Calculated properties

With DFT-r2SCAN, we obtain for the C_B–S_N pair in BN (F-43m, cubic) (C3v-symmetric defect, net charge +1) a ⟨d(C–N)⟩ over 3 N neighbors of the defect C of 1.462 angstrom and a net spin magnetic moment of 1 μB.